Q: What does DFT-PBEsol give for orthorhombic Al2Fe2ReCr3 in Fmmm, #69?
A: The Re–neighbour distance averaged over the 14 closest atoms is 2.651 Å.